Calculations on TiNbRu2 in P4/mmm with DFT (PBE) yield a mean density of states in a window of roughly ±0.4 eV centred on E_F of 0.760 states/eV per atom.